DFT results

B2 TiRu | PBEsol+SOC | density of states within about 0.4 eV of the Fermi level 0.299 states/eV per atom
orthorhombic CsAlSe$_2$(110) (Ama2, no. 40), 13.8 Å thick film | PBEsol | surface energy 0.45 J/m2
Pt11Al5 (P2/m), neutral Al vacancy (next to 2 Al and 10 Pt), 32-atom cell, Pt-rich | r²SCAN+SOC (remark: doubtful: it includes the strain energy of another functional's geometry) | formation energy 0.50 eV
rhombohedral potassium iodate (R3, no. 146), neutral missing O atom (site 3 of 4), periodic cell with 40 atoms | PBEsol | calculated widest gap near the Fermi level 1.648 eV | calculated gap between filled and empty levels 1.648 eV [measured: undoped KIO3 (P1): optical gap 4.02 eV (single crystal, 298 K, optical absorption edge)]
wadsleyite (magnesium orthosilicate) | r2SCAN | calculated widest gap near the Fermi level 5.574 eV | calculated gap between filled and empty levels 5.574 eV [measured: Mg2SiO4 (forsterite, Pnma): band gap 8.8 eV]
Ta$_5$Mo$_2$, film, in (0001) orientation,, t$_{film}$ ≈ 13 Å, surface ∥ parent {111}_cubic, outermost Ta → V | PBEsol | magnetic moment 0.25 μB/atom
LiTl (Pm-3m) | LDA | density of states within about 0.2 eV of the Fermi level 0.348 states/eV per atom | mean Fermi velocity 12.94 10⁵ m/s
monoclinic calcium metagermanate(001) (C2/c, no. 15), 10.7 Å thick film | r2SCAN | surface energy 0.85 J/m2
monoclinic Rb$_2$IrO$_2$F$_4$ (C2/m, no. 12) | PBEsol | volume 16.4 Å³/atom
chalcopyrite copper indium sulfide, substitutional Ir on the Cu site, sublattice concentration 1/8 | r²SCAN+D3(BJ) (remark: doubtful) | net spin moment of the cell 2.074 μB | largest spin moment on one atom 0.981 μB
chalcopyrite GaAlAs$_2$(110), 14.0 Å thick film | mBEEF (remark: doubtful: it includes the strain energy of another functional's geometry) | surface energy 0.77 J/m2
hexagonal Hf$_3$InN$_2$ (P6$_3$/mmc, no. 194) | AM05 | density of states within about 0.4 eV of the Fermi level 0.445 states/eV per atom
orthorhombic Ag$_2$In$_4$AsPTe$_4$ (C222, no. 21) | PET-OMAD-S (machine-learned potential) | formation energy -0.19 eV/atom
cubic CsLiSeO$_4$(110) (F-43m, no. 216), 14.4 Å thick film | MACE-MPA-0 (machine-learned potential) | surface energy 0.36 J/m2
monoclinic TiBrCl (Cm, no. 8) | PET-OMat-S+D3(BJ) (machine-learned potential) | volume 20.8 Å³/atom
GaB2P2Sb (P3m1) | GLLB-SC | hole mass (harmonic mean over directions) 0.242 m_e